DFT results

Formula & Symmetry & Method & Second-order elastic constant C11 [GPa] & Second-order elastic constant C12 [GPa] & Second-order elastic constant C13 [GPa] & Second-order elastic constant C33 [GPa] & Second-order elastic constant C44 [GPa] & Second-order elastic constant C66 [GPa] \\
\hline
Ni6Ca2P5 & I4/mmm & r2SCAN & 256 & 71.4 & 86.9 & 242 & 87.0 & 55.0 \\